DFT results

formula & symmetry & system & functional & remark & result \\
\hline
interstitial B in amorphous Hf₄₁Si₁₁N₄₈ & - & largest interstitial voids as initial sites, relaxed, arithmetic mean over sites & r²SCAN & not checked against measurements; a learned potential made the glass & solution energy with bulk boron as the reference state 0.56 eV \\
NbC & Fm-3m & La on Nb's site, rich limits set by the pure elements or spontaneous vacancies, ignoring other compounds & r²SCAN & not checked against measurements; may not be converged with the cell's size & solution energy of La under Nb-rich conditions, relative to bulk La 2.70 eV; solution energy of La under C-rich conditions, relative to bulk La 2.64 eV \\
NiSi2 & Fm-3m & Ru on Si's site & PBEsol on r2SCAN geometries & not checked against measurements & dissolution energy of Ru with elemental bulk Ru and Si as reference states 0.07 eV \\
ZrSi2 & Cmcm & interstitial Au & optB86b-vdW on r2SCAN geometries & not checked against measurements & E_sol(Au) vs. bulk Au 2.04 eV \\